the reaction cyclo[C(C(C)(CH3))CCC(C)CHCH]* → CH3C(C)C(CC)CHCHCC* on Ru(0001) was studied in RPBE//rev-vdW-DF2, where its forward activation barrier from the adsorbed reactant equals 0.96 eV.

gaseous CoMe(CO)4 (name: tetracarbonyl(methyl)cobalt) was studied in binary-encounter-Bethe (BEB) theory on Hartree-Fock orbitals with an ωB97M-V threshold (remark: not checked against measurements; its ionization threshold is unsure; Hartree-Fock's electronic state may differ from DFT's), where its total electron-impact ionization cross section at 10 eV equals 0.292 Å², its total electron-impact ionization cross section at 12 eV equals 0.715 Å², its total electron-impact ionization cross section at 15 eV equals 1.45 Å², its total electron-impact ionization cross section at 20 eV equals 3.36 Å², its total electron-impact ionization cross section at 30 eV equals 8.03 Å² and its total electron-impact ionization cross section at 50 eV equals 13.0 Å².

Substitutional phosphorus on the oxygen site (PO) in indium gallium zinc oxide (P2/m, monoclinic) (cation-ordered cell, O site with 3 In + 1 Zn neighbours and average bond length 2.12 Å, M = 1 μB at charge +4, M = 0 μB at charge +3) was studied in DD-r2SCAN (remark: it has rearranged away from the named sites; one charge is never the lowest (negative U); an unsure charge correction; such values missed their lab check), where its ΔE_rel at q = +4, initial geometry q = +3 equals 1.36 eV and its ΔE_rel at q = +3, initial geometry q = +4 equals 1.08 eV.

the reaction Ni(EtCp)2(g) + Al(CH3)3(g) → NiAl(s) + 2 cyclo[C(CHCH3)CHCHCHCH](g) + 3/8 CH3CCH(g) + H2(g) + 15/8 CH4(g) was studied in ωB97M(2) with measured sublimation enthalpies and rev-vdW-DF2's formation energy of the solid (remark: the same calculation in ωB97M-V missed its lab check), where its ΔH_rxn(298 K) equals 1.10 eV.

Within rev-vdW-DF2, the reaction cyclo[CH(SiH3)CHCHCHCH]* → (Cp)* + SiH3* on Si-terminated CoSi2(111) (remark: not checked against measurements) is found to have a reaction energy E_rxn, non-interacting separate adsorbates of -0.69 eV.

An isolated [2-1-10] wire in vacuum, 1.09 nm in diameter, of tungsten monocarbide (P-6m2, hexagonal) (26-atom W13C13 repeat unit, axial transport at 300 K) was studied in r2SCAN meta-GGA (remark: not checked against measurements; magnetic here, unlike the bulk, perhaps spuriously; functionals differ widely on its moments; its moments gain little, and may vanish with more k-points; another spin state competes), where its ballistic conductance equals 7.48 G₀, its ballistic Landauer conductance per cross-sectional area G/A equals 0.622 ×10¹⁵ S/m², its specific ballistic conductance (G/A) divided by its bulk value equals 2.35, its conductivity normalised by its bulk value at the same constant τ equals 2.03 and its majority-spin fraction of the ballistic conductance equals 50 %.

Within LDA on r2SCAN geometries, slip by 1/6[11-2] on (111) in BAs (F-43m) (in the glide set, with 2×10²⁰ free electrons per cm³) (remark: not checked against measurements) is found to have an unstable SFE with out-of-plane relaxation only of 2440 mJ/m² and a generalized stacking fault energy (GSFE) at the end of the slip path, relaxed only normal to the fault plane of 34.9 mJ/m².

Ti-substituted Pca2₁ Hf0.5Zr0.5O2, 6.25% of cation sites (all stresses relaxed to zero, one SQS model Hf15Zr15Ti2O64, homogeneous (not domain-wall) switching with polar and spacer layers swapped) was studied in r2SCAN+rVV10 (remark: not checked against measurements; another path to the same state is lower), where its energy barrier to polarisation reversal, ΔE_b equals 74.8 meV per formula unit.

Within RPBE on rescaled r2SCAN geometries, an isolated [010] wire in vacuum, 0.45 nm in diameter, of Ru2Si (Pnma, orthorhombic) (5-atom Ru3Si2 repeat unit, axial transport at 300 K) (remark: not checked against measurements) is found to have a ballistic conductance for a Fermi level shift of -0.2 eV of 1.29 G₀, a ballistic conductance for a Fermi level shift of -0.1 eV of 1.59 G₀, a ballistic conductance for a Fermi level shift of +0.1 eV of 2.31 G₀ and a ballistic conductance for a Fermi level shift of +0.2 eV of 2.67 G₀.

Within ωB97M-V/C-PCM//B3LYP-D4, the aqueous cleavage of the Hf-O bond of Hf(OH)3-OAl(OH)2(H2O) (a cluster model of doped or mixed HfO2) by HCl (3 more waters included explicitly, 1 mol dm⁻³ etchant with its components already associated, metal first takes up the new ligand) (remark: this method missed its lab check; the change with temperature is unreliable; the metal has fewer neighbors than in many solids, so may react far more easily than its film; the metal may hold too few waters; ωB97M-V's barriers on metals are below measured ones; forms with a further bridge, which can be much lower, were left out) is found to have a decadic logarithm of the Eyring–Polanyi rate per bond in s⁻¹ at 80 °C with the pre-formed etchant complex at 1 mol dm⁻³ of 3.7.

Substitutional tungsten on the silicon site (WSi) in 4H-carborundum (4H polytype, charge -1, spin 3/2, on the hexagonal site of Si, about C3v symmetry, nucleus: W with 4 C at 2.03 to 2.09 Å, part of the defect and with the most spin) was studied in r2SCAN on HSE06 geometries, where its atomic spin population (Voronoi partitioning) equals 1.587 electrons.

An O atom (in C5O5W; bonded to C, and to 2 Mo of the surface) of the adsorbed product of the step W(CO)6 → W(CO)5* + CO* on bare Mo(110) (coverage 0.89 per nm²) was studied in r2SCAN on r2SCAN+rVV10 geometries (remark: the product may have lower forms), where its ground-state Bader charge of O equals -1.14 e, its Bader atomic charge q(O) in the core-hole final state, hole charge counted equals -0.76 e and its gain in QTAIM electron population of the adsorbate due to the core hole (exaggerates the charge transfer) equals 0.82.

Within optB88-vdW//r2SCAN+rVV10, the reaction [C4H9S]* + Ru(chd)(CO)3 → [C4H9S]Ru(chd)(CO)2* + CO (Ru(chd)(CO)3 = tricarbonyl(1,3-cyclohexadiene)ruthenium) at a full inhibitor layer of butanethiol (bound by BuSH → C4H9S* + ½ H2; 5.6 per nm²) on bare (100) face of TiN (1.78 nm² of surface per supercell) (remark: not checked against measurements; from a constrained structure, not a true saddle; the reference layer relaxed to a lower form) is found to have a transition-state level, with the zero of energy at the separated reactants of 5.21 eV.

Within r2SCAN+rVV10, GeCl4 adsorbed on amorphous Si2N2O with 1.7 NH2, 3.4 OH and 3.4 NH per nm² (1.18 nm² cell) (remark: includes a surface proton's move; one patch of a glass that a learned potential made; the slab has a lower form) is found to have a shortest adsorbate–surface Ge–O distance (Ge of the adsorbate, O of the surface) of 1.76 angstrom, a shortest adsorbate–surface Cl–H distance (Cl of the adsorbate, H of the surface) of 2.22 angstrom, a largest Ge-Cl bond stretch on adsorption of 15 % and a sum of the Bader net atomic charges over the adsorbed molecule of -0.21 e.

Within HSE06 on r2SCAN geometries, an In atom (bonded to 5 O and 1 H; to 6 O without the defect; 2.16 Å from the defect) at an O vacancy holding one H (charge +1; as H on metal; the missing O was bonded to 4 In; nearest metals In at 2.0 Å, In at 2.4 Å, In at 2.5 Å, In at 2.6 Å and In at 3.2 Å) in amorphous In-Ga oxide (In:Ga = 3:1) (remark: such values missed their lab check, which had only other elements; a learned potential made the glass) is found to have a QCC C_Q for In-115 of 180 MHz.

Within r2SCAN+rVV10, the reaction 1/2 O2(g) → O(surface) on Al(110) + 1.1 O/nm² (adsorbed on the bare surface) (periodic surface cell, 0.90 nm² in area) (remark: this method missed its lab check) is found to have an average ΔE of reaction over the coverage range from zero to the present coverage of -4.25 eV.